Within rev-vdW-DF2, the reaction Ru(cymene)(chd)* → Ru(cyclo[C(C(CH3)2)CHCHC(CH3)CHCH])(chd)* + H* on Ru(10-11) (chd: 1,3-cyclohexadiene, cymene: p-cymene) (remark: this method missed its lab check) is found to have a barrier height from the adsorbed reactant to the transition state of 0.30 eV and an E_a,app (from the gas-phase reactant) of -1.69 eV.
Within r2SCAN+rVV10//rev-vdW-DF2, BHN(CH3)2(a) → N(CH3)2(a) + BH(a) on the molybdenum (110) surface (remark: the same calculation in rev-vdW-DF2 missed its lab check) is found to have a barrier height from the adsorbed reactant to the transition state of 1.40 eV.